## Zr4InAsN2 in P-6m2
r2SCAN meta-GGA results
C11: 259 GPa
C12: 86.9 GPa
C13: 103 GPa
C33: 275 GPa
C44: 108 GPa

## GeO8SrV2 in C2/m
r2SCAN meta-GGA results
C44: 49.0 GPa
C55: 33.9 GPa
C66: 41.2 GPa
C15: -24.0 GPa
C25: -11.8 GPa
C35: -7.2 GPa

## BaCrF7 in P21/c
r²SCAN+U results
C46: -0.5 GPa

## O7P2V in C2/c
r²SCAN+U results
C44: 39.8 GPa
C55: 48.6 GPa
C66: 36.4 GPa
C15: 8.2 GPa
C25: 22.4 GPa
C35: 15.9 GPa

## Ru5Ta4Zn in P4/mmm
r2SCAN meta-GGA results
C11: 295 GPa
C12: 236 GPa
C13: 200 GPa
C33: 342 GPa
C44: 94.9 GPa
C66: 115 GPa

## Ca2NiRuSn4 in Amm2
r2SCAN meta-GGA results
C44: 39.1 GPa
C55: 43.4 GPa
C66: 69.0 GPa

## BFeHO9P2Rb in P2_1/c
r²SCAN+U results
C46: 21.5 GPa

## K3MoN3 in Cmcm
r2SCAN meta-GGA results
C44: 35.5 GPa
C55: 23.2 GPa
C66: 17.9 GPa